Compound	System	Functional	Remark	Result
gas-phase electron-impact dissociative ionization TaI₅ + e⁻ → I⁺ + TaI₄ + 2e⁻	-	ωB97M-V//ωB97X-D3(BJ)	not checked against measurements; includes a large, rough spin-orbit shift	thermochemical onset at 0 K 11.99 eV
PtF5 adsorbed on Pt(111)	-	rev-vdW-DF2	-	ΔZPE_ads 0.01 eV; net charge of the adsorbed species by Bader analysis -1.00 e; work function change upon adsorption at one adsorbate per 1.29 nm² 1.44 eV; highest unscaled harmonic adsorbate frequency ω_max 554 cm^-1
anatase TiO₂:Al (2 Al replacing Ti, 1 O vacancy, 8-formula-unit cell)	lowest arrangement found, (001) film at +2% biaxial strain, space group P-1	HSE06 on r2SCAN+rVV10 geometries	not checked against measurements	computed bandgap 4.44 eV
intermediate in the aqueous oxidation of the Si-Ge bond of Si(GeH3)2F-GeH3 (a cluster model of SiGe) by H2O2	3 further explicit waters, etchant at 1 mol/L, multistep oxidation; at this point: adduct	B3LYP-D4/C-PCM	-	internuclear distance of the scissile Si–Ge bond to the leaving group 2.400 Å; Si–O bond distance (new bond) 1.924 Å; entering group–reaction centre–leaving group bond angle 92 degrees
initially bare wurtzite ZnO(10-10), after replacing 1.5 O per nm² by 2 Br each	1.34 nm² cell	r2SCAN+rVV10	-	no. of broken back bonds (whole cell) 0.0
amorphous In-Zn oxide (In:Zn = 1:5)	O atom (bonded to 2 In and 1 Zn; to 2 In and 2 Zn without the defect; 1.91 Å from the defect) at an O vacancy holding two H (charge +2; as one H on metal and a hydroxyl; the missing O was bonded to 3 In; nearest metals In at 2.1 Å, In at 2.2 Å, In at 2.9 Å, Zn at 3.5 Å and In at 3.6 Å)	HSE06 on r2SCAN geometries	such values missed their lab check; a learned potential made the glass	¹⁷O QCC (C_Q) -5.74 MHz
gaseous BCl(NH2)2	name: diaminochloroborane	ωB97M-V without VV10//ωB97X-D3(BJ)	not checked against measurements	isotropic static electronic polarizability 7.03 Å^3
Ge replacing In, plus added H, near the interface of an amorphous HfO₂ layer on amorphous In₃GaZn₂O₈	3.3 Å into the a-In₃GaZn₂O₈ from interface 1	r2SCAN meta-GGA	one site in one model; its depth differs with its charge; not checked against measurements	ΔE_pass relative to H₂ molecules, EF at mid-gap of a-In₃GaZn₂O₈ (negative = exothermic) -1.01 eV